Computed values

formula & theory & result \\
\hline
In replacing Ge in layer 1 at an amorphous Ti₀.₆₂(Si,Ge)0.38 contact to Si₀.₅Ge₀.₅ (sample 3, site 3, nearest neighbours: 3 Ti, 1 Ge, 2 Si) & PET-MAD (a learned potential, unrelaxed) & E_seg (bulk → site) 0.181 eV \\
oxygen adsorbed on Nb(110) strained by +3% & HSE06 (VASP, free layers: 2, layers: 4) & adsorption energy ΔE_O at θ = 1/4 ML -5.15 eV; work function change at 1/4 ML -0.23 eV \\
substitutional B on Si site 5 (5 Ti and 3 Si neighbors) in the film of the amorphous Ti₀.₅₀Si₀.₅₀/Si contact (sample 1) & HSE06+SOC & E_seg (bulk → site) -0.565 eV; electron Schottky barrier shift ΔφBn -0.035 eV \\
O₂ on 1/2 ML O/Rh(111) & HSE06 (VASP) & activation energy for O₂ dissociation 0.32 eV; O₂ dissociative chemisorption energy -1.65 eV; surface work function (WF) before interaction with the incident O₂ 6.63 eV \\
Sb substituting for Si in plane 3 (site 3, 4 Si neighbors) at the a-Ti₀.₅₀Si₀.₅₀/Si interface, sample 1 & r2SCAN (VASP, relaxed) & E_seg (bulk → site) -0.507 eV; electron Schottky barrier shift ΔφBn -0.226 eV; V_doped − V_undoped 8.84 Å³ \\
Si hopping along Si⁴⁺-O-Si⁴⁺ in amorphous SiO2, model G (across 21: Si-O-Si 130°) & r2SCAN (CP2K, relaxed) & reaction energy ΔE for the diffusion step -0.422 eV; migration barrier height ΔEm 0.00519 eV \\
a (10-15) grain boundary in Ru with its tight atom taken out & PET-MAD (a learned potential) & segregation energy normalised per defect -1.10 eV; grain boundary energy 2.20 J/m²; grain boundary expansion 0.318 Å \\
S for Ge in plane 1 (site 3, with 4 Ge as neighbours) at a contact of amorphous Ti0.50Ge0.50 on Ge, sample 4 & PET-MAD (a learned potential, unrelaxed) & E_seg (bulk → site) -0.602 eV \\
oxygen on Re(0001), after 10 L of O2 at 450 K & PET-MAD (a learned potential) & differential O adsorption energy at the final coverage -4.19 eV; average adsorption energy E_ads per oxygen adatom -4.57 eV \\
(101̄4) ruthenium grain boundary containing an interstitial oxygen impurity in cavity 1 & LDA (Quantum ESPRESSO, on a learned potential's structure) & segregation energy normalised per defect -2.55 eV; grain boundary energy 0.546 J/m² \\
Ga for Si in the film (site 1, with 2 Ge and 2 Si as neighbours) at a contact of amorphous Ti0.50(Si,Ge)0.50 on Si0.5Ge0.5, sample 11 & PET-MAD (a learned potential, unrelaxed) & E_seg (bulk → site) -0.076 eV \\
Σ13(510) grain boundary in molybdenum with oxygen occupying interstitial position 1 and carbon occupying interstitial position 3 & PET-MAD (a learned potential) & segregation energy normalised per defect -1.45 eV; grain boundary energy -0.15 J/m²; grain boundary expansion 0.680 Å \\
Σ3(112) copper boundary with one O atom inserted in cavity 1 and another in cavity 2 & PET-MAD (a learned potential) & segregation energy normalised per defect -0.847 eV; grain boundary energy -1.08 J/m²; grain boundary expansion 0.994 Å \\
molybdenum Σ5(310) boundary with an interstitial oxygen impurity at site #3 & LDA (SIESTA, on a learned potential's structure, single-ζ) & RA product 0.8486 fΩ m² \\
GaF insertion step at the H₃Ge–NHSiH₃ bond & OrbMol (a learned potential, on PBE0 structures) & E(separated reactants) − E(complex) 26.67 kJ/mol; E(TS) − E(separated reactants) for insertion 110.79 kJ/mol; ΔE of reaction -57.00 kJ/mol \\
Σ3(112) grain boundary in W with P at interstitial site 1, C at interstitial site 3 and substitutional S at the loose site, in a 2-fold supercell & PET-MAD (a learned potential) & segregation energy normalised per defect -1.25 eV; grain boundary expansion 1.38 Å \\
Sn for Si in the film (site 7, with 7 Ti and 2 Si as neighbours) at a contact of amorphous Ti0.62Si0.38 on Si, sample 1 & r2SCAN (VASP, relaxed, spin orbit: False) & E_seg (bulk → site) 0.61 eV; electron Schottky barrier shift ΔφBn -0.0504 eV; V_doped − V_undoped 8.20 Å³ \\
Σ17(410) grain boundary in Cu, second form, with its tight atom taken out & PET-MAD (a learned potential) & segregation energy normalised per defect -1.61 eV; grain boundary energy 0.958 J/m²; grain boundary expansion 0.256 Å \\
(101̄1) Ru grain boundary containing one C atom in each of interstitial voids 2 and 3 & PET-MAD (a learned potential) & segregation energy normalised per defect -0.233 eV; grain boundary energy -0.169 J/m²; grain boundary expansion 0.885 Å \\
S replacing Ge in layer 1 at an amorphous Ti₀.₆₂(Si,Ge)0.38 contact to Si₀.₅Ge₀.₅ (sample 1, site 2, nearest neighbours: 1 Ti, 2 Ge, 2 Si) & PET-MAD (a learned potential, unrelaxed) & E_seg (bulk → site) -1.41 eV \\
P hopping along Si⁰-Si²⁺-O at a Si(110)/SiO2 interface, model A (entry 40: Si-Si 2.33 Å, Si-O-Si 145°) at +1.5% strain with charge +1 & HSE & reaction energy ΔE for the diffusion step 0.986 eV; migration barrier height ΔEm 1.26 eV \\
amorphous Hf₀.₅₀Si₀.₅₀ contact on Si (sample 4) with Se at void site 3 of the film, next to 2 Hf and 5 Si atoms & r²SCAN & V_doped − V_undoped 13.5 Å³; residual energy following removal of the dopant impurity 0.00051 eV; absolute residual volume change after dopant removal 0.33 Å³ \\
a Σ9(114) grain boundary in Mo, second form, with S in hole 2 & r²SCAN & grain boundary expansion 0.710 Å; RA product 1.290 fΩ m² \\
oxygen on two atomic layers of vanadium supported on the (110) face of iron (strain +4.3%) & PET-MAD (a learned potential) & adsorption energy ΔE_O at θ = 1/4 ML -6.40 eV; energy of adsorption of additional oxygen from 1/4 up to 1/2 monolayer coverage -5.24 eV; differential Ead of O (θ from 1/2 to 1 ML) -3.96 eV; frequency of the oxygen vibration normal to the surface at 1/4 ML coverage 559 cm^-1 \\
reaction in which (HO)(H₃C)₂Si–OCH₂F eliminates CH₂O & MP2 (Psi4) & barrier height 1.550 eV; energy change of the reaction -0.002 eV \\
a Σ3(111) grain boundary in Mo, second form & PET-MAD (a learned potential) & grain boundary energy 2.15 J/m²; grain boundary expansion 0.215 Å \\
S hopping along O-Si⁴⁺-O in amorphous SiO2, model D (around 40: Si-O-Si 123° and 128°) & PET-MAD (a learned potential) & reaction energy ΔE for the diffusion step 3.62 eV; migration barrier height ΔEm 4.78 eV \\
Ge hopping along Ge(for Si¹⁺)-O-Si³⁺ at a Si(110)/SiO2 interface, model G (across 28: Si-O-Si 150°) at -9.0% strain & PET-MAD (a learned potential) & formation energy E_f relative to the atom in bulk crystalline Si 3.59 eV; reaction energy ΔE for the diffusion step 1.80 eV \\
(101̄4) GB in Ru (form II) with S_Ru at the loose site & LDA (SIESTA, unrelaxed, minimal basis) & RA product 0.4753 fΩ m² \\
O* on Ni_ML/Co/Ni(111) & PET-MAD (a learned potential) & adsorption energy ΔE_O at θ = 1/4 ML -3.46 eV; energy of adsorption of additional oxygen from 1/4 up to 1/2 monolayer coverage -2.55 eV; differential Ead of O (θ from 1/2 to 1 ML) -0.811 eV; frequency of the oxygen vibration normal to the surface at 1/4 ML coverage 537 cm^-1 \\
O–Si(IV)–O migration pathway of nitrogen at the interface between Si(001) and SiO₂ (structure B strained by +6.0%, around site 10, Si–O–Si bridges of 137° and 121°) & PET-MAD (a learned potential) & reaction energy ΔE for the diffusion step 0.767 eV; migration barrier height ΔEm 1.57 eV \\
C hopping along O-Si³⁺-O in amorphous SiO2 with an oxygen vacancy (around 1: Si-O-Si 115° and 127°) at +0.2% strain & PET-MAD (a learned potential) & reaction energy ΔE for the diffusion step 0.408 eV; migration barrier height ΔEm 0.659 eV \\